First-principles data

PBE0@PBE run on Bi3S6Sb, nanosheet (remark: doubtful) finished: VBM depth below vacuum = 6.21 eV
vdW-DF-C09 run on trigonal AlN2W (11-20) [P3m1], 6.0 Å film finished: VBM depth below vacuum = 3.91 eV
r2SCAN+D3(BJ) run on hexagonal ordered InSe0.5S0.5 [P6_3mc], nanosheet, 1 layer (remark: doubtful) finished: VBM depth below vacuum = 6.58 eV
AM05 run on orthorhombic magnesium silicon nitride (0 1 0) [Pna2_1], 12.9 Å film finished: VBM depth below vacuum = 5.31 eV
rVV10 run on hexagonal boron nitride (BN) [P-6m2], nanosheet, 1 layer finished: VBM depth below vacuum = 5.84 eV
DFT (PBEsol) run on tungsten(IV) sulfide (WS2), neutral W_S in a sheet, 36-atom cell (remark: doubtful) finished: VBM depth below vacuum = 4.86 eV
HSE06@PBE run on wurtzite GaAs [P63mc], (11-20) surface, 8.0 Å film finished: VBM depth below vacuum = 5.53 eV [measured: GaAs (F-43m): ionisation energy = 5.56 eV]
SCAN run on tetragonal ordered Rb0.5Na0.5Cl0.5I0.5 (1 1 0) [P4mm], 9.7 Å film finished: VBM depth below vacuum = 5.99 eV
PBE+D3 run on In3Sb3Se4S2Te3, sheet (remark: doubtful) finished: VBM depth below vacuum = 5.82 eV
r2SCAN+D3(BJ) run on Hf2SnS6 [C2/m], sheet, 1 layer finished: VBM depth below vacuum = 6.90 eV
PBE+D3 run on MgSnCS [R3m], (11-20) surface, 3.8 Å film finished: VBM depth below vacuum = 5.23 eV
DFT (PBEsol) run on Si2CGe [Pmn21], (100) surface, 9.7 Å film finished: VBM depth below vacuum = 4.90 eV